Au₄InBiSb₂ (I4/mmm) by r2SCAN -> unscreened plasma energy of free electrons 7.98 eV, least unscreened plasma energy over polarisations 7.48 eV, lowest plasmon 9.76 eV, plasmonic quality −ε1/ε2 at 633 nm 1.2, sunlight absorbed by an opaque piece 16 %, daylight through a 10 nm film 15 %
BaMgCu (P6̄2m) by r2SCAN -> reflectance (450 nm) 44 %, reflectance (550 nm) 62 %, reflectance (633 nm) 67 %, reflectance (650 nm) 67 %
C₆H₆CuN₂O₄ (C2/c) by r²SCAN+rVV10 -> energy above hull 255 meV/atom, cohesive energy 4.90 eV/atom, density 2.15 g/cm³
NaIrF₅ (C2/c) by r2SCAN -> electron mass (along a) 14 m_e, electron mass (along b) 21 m_e
AgZn₆Ga₁₂ (R3̄) by r2SCAN -> volume 18 Å³ per atom
Sr₂(CN₂)I₂ (C2/m) by r²SCAN+rVV10 shifted to the HSE06 gap -> refractive index at long wavelengths 1.88, electronic permittivity 3.54, refractive index at 589 nm 1.93, birefringence at long wavelengths 0.209, birefringence at 589 nm 0.228, Abbe number 28
CuC₄ONH₇Cl (C2/m) by r²SCAN+rVV10 -> mean Bader basin volume (N) 8.5 Å³, mean Bader basin volume (H) 6.1 Å³, mean Bader basin volume (Cu) 13.2 Å³, mean Bader basin volume (C) 9.0 Å³, mean Bader basin volume (O) 19.8 Å³, mean Bader basin volume (Cl) 30.6 Å³
C₅H₆LiN₃O₃ (P2₁/c) by r²SCAN+rVV10 -> electrons per atom (filled shells, C 2p) 2.3, band centre from the valence band top (filled shells, C 2p) -5.53 eV, electrons per atom (filled shells, O 2p) 4.9, band centre from the valence band top (filled shells, O 2p) -3.57 eV, electrons per atom (filled shells, N 2p) 3.7, band centre from the valence band top (filled shells, N 2p) -4.36 eV
C₂₃H₃₂N₄ (P1) by r²SCAN+rVV10 -> mean electron effective mass 17.00 electron masses
Ag₄Zn₂Al₅ (C2/m) by r2SCAN -> permittivity at 633 nm (ε1) -10, permittivity at 633 nm (ε2) 38
V₂CoNiIr₂Al₂ (P4̄m2) by r2SCAN -> plasma frequency 2.85 eV, rms Fermi velocity 2.73 ×10⁵ m/s, resistivity times mean free path 19.2 ×10⁻¹⁶ Ω m², lowest plasma frequency 2.57 eV, highest plasma frequency 3.35 eV, resistivity times mean free path along best axis 14.5 ×10⁻¹⁶ Ω m²
Mg₄Rh₃Pd (I4/mmm) by r2SCAN -> mean Bader basin volume (Mg) 5.2 Å³, mean Bader basin volume (Rh) 24.8 Å³, mean Bader basin volume (Pd) 24.1 Å³